DFT results

With r²SCAN on HSE06 geometries, we obtain for Al on Zn's site next to Cu on Zn's site in wurtzite ZnO (P63mc) (charge +1, spin 1/2, about Cs symmetry, nucleus: Cu with 4 O at 1.92 to 2.18 Å, part of the defect and with the most spin) (remark: transition-metal guests' couplings missed their lab check; the orbital term is left out, and may be large) an axial ⁶³Cu hyperfine coupling b (A∥ = a + 2b) of -243 MHz.

With r²SCAN on HSE06 geometries, we obtain for a Cu atom occupying an Y lattice site (Cu<sub>Y</sub>) in cubic Y<sub>2</sub>O<sub>3</sub> (charge 0, spin 1, on the Y site with 6 O at a mean 2.28 Å, about S6 symmetry, nucleus: Cu with 6 O at 2.13 Å, part of the defect and with the most spin) (remark: transition-metal guests' couplings missed their lab check; the orbital term is left out, and may be large) an axial ⁶³Cu hyperfine coupling b (A∥ = a + 2b) of -19.3 MHz.